Simulation summary

Crystal & Space group & System & Functional & Result \\
\hline
MoTa2Zr2C5 & Imm2 & B_C center (site 2 of 5), 1/15 substitution & r2SCAN & density of states N(E) averaged over approximately EF ± 0.4 eV 0.305 states/eV per atom \\
Bi3Sr7O2 & I4/mmm & Bi_Sr^{×} center (site 3 of 3), 24-atom simulation cell, with respect to the elemental phases & r²SCAN+D4 & defect formation energy 1.96 eV \\
Y5Ru4Ni & P4/mmm & - & PBEsol & formation energy per atom -0.28 eV/atom \\
MnFe3PtNi3 & P4mm & (110) surface, 7.3 Å film & PBEsol & net magnetization 1.82 Bohr magnetons per atom \\